{"compound": "Ge", "system": "(Sn_Ge + B_Ge) complex, at the measured lattice, charge -1", "method": "r2SCAN", "remark": "such values missed their lab check; one k-point can split like atoms by about 0.3 eV", "initial-state Ge 2p binding-energy shift from the perfect crystal (mean over 3 atoms 2.7 Å from the defect's centre) [eV]": -0.28, "initial-state Ge 2p binding-energy shift from the perfect crystal (mean over 3 atoms 3.3 Å from the defect's centre) [eV]": -0.36, "initial-state Ge 2p binding-energy shift from the perfect crystal (mean over 5 atoms 4.0 Å from the defect's centre) [eV]": -0.19, "initial-state Ge 2p binding-energy shift from the perfect crystal (mean over 3 atoms 4.8 Å from the defect's centre) [eV]": -0.25}
{"compound": "rutile GeO₂", "space_group": "#136", "system": "(Vac_O + Vac_O) complex, charge +2", "method": "r2SCAN", "remark": "such values missed their lab check", "initial-state Ge 2p binding-energy shift from the perfect crystal (mean over 2 atoms 1.4 Å from the defect's centre) [eV]": 0.95, "initial-state O 1s binding-energy shift from the perfect crystal (mean over 4 atoms 2.4 Å from the defect's centre) [eV]": 0.79, "initial-state Ge 2p binding-energy shift from the perfect crystal (mean over 2 atoms 3.3 Å from the defect's centre) [eV]": 0.86, "initial-state O 1s binding-energy shift from the perfect crystal (mean over 8 atoms 3.6 Å from the defect's centre) [eV]": 0.88, "initial-state O 1s binding-energy shift from the perfect crystal (mean over 2 atoms 5.1 Å from the defect's centre) [eV]": 0.95}
{"compound": "zincblende Si₀.₅Ge₀.₅", "space_group": "#216", "system": "(Fᵢ + Sn_Ge) complex, an ordered alloy, charge +1", "method": "r2SCAN", "remark": "such values missed their lab check; one k-point can split like atoms by about 0.3 eV", "initial-state Ge 2p binding-energy shift from the perfect crystal (mean over 2 atoms 3.8 Å from the defect's centre) [eV]": 0.30, "initial-state Ge 2p binding-energy shift from the perfect crystal (mean over 2 atoms 3.9 Å from the defect's centre, the 3rd highest in value of 3 sorts there) [eV]": 0.16, "initial-state Ge 2p binding-energy shift from the perfect crystal (one atom 3.9 Å from the defect's centre, the 2nd highest in value of 3 sorts there) [eV]": 0.24, "initial-state Ge 2p binding-energy shift from the perfect crystal (one atom 3.9 Å from the defect's centre, the highest in value of 3 sorts there) [eV]": 0.31, "initial-state Ge 2p binding-energy shift from the perfect crystal (one atom 4.0 Å from the defect's centre) [eV]": 0.30, "initial-state Ge 2p binding-energy shift from the perfect crystal (one atom 4.2 Å from the defect's centre) [eV]": 0.20}